First-principles data

According to harmonic transition-state theory on rev-vdW-DF2, the reaction C2H4* + O* → CH2CH* + OH* on Ru(10-15) (remark: this method missed its lab check on barriers) has a common logarithm of the rate constant of the forward reaction in s⁻¹ per site, at 200 °C and unit coverages of -3.6, a common logarithm of the rate constant of the forward reaction in s⁻¹ per site, at 300 °C and unit coverages of -0.7, a common logarithm of the rate constant of the forward reaction in s⁻¹ per site, at 400 °C and unit coverages of 1.4 and a base-10 logarithm of the per-site reverse rate constant in s⁻¹ at 300 °C and unit coverages of 1.3.

At the harmonic transition-state theory on optB88-vdW//rev-vdW-DF2 level, the Al(CH3)2I* fragmentation step giving Al(CH3)I* + CH3* on an Mo(111) slab (remark: the same calculation in rev-vdW-DF2 missed its lab check on barriers) shows a log10 k_fwd (s⁻¹) at 200 °C of 7.2, a log10 k_fwd (s⁻¹) at 300 °C of 8.1, a log10 k_fwd (s⁻¹) at 400 °C of 8.8, a base-10 logarithm of the per-site reverse rate constant in s⁻¹ at 300 °C and unit coverages of 8.4 and a log₁₀ of the surface reaction probability per collision from the gas phase at 300 °C of 0.0.